Q: What does BEEF-vdW give for Ba3MoO6 in C2/m, No. 12?
A: The electron effective mass is 0.87 mₑ.